C7H7IO (space group Pca21) by r2SCAN+rVV10 shifted to the HSE06 gap -> na(589 nm) 1.85, RI at 589 nm (along b) 1.66, refractive index along the c axis at 589 nm 2.02